crystal; space group; functional; remark; alloy formation enthalpy from the Pm parent compounds K₃RbAg₂Bi₂ and Na₃RbAg₂Bi₂ [meV per atom]
monoclinic Ag₂Bi₂K₂NaRb; Pm, #6; HSE06; doubtful: it includes the strain energy of another functional's geometry; 2.968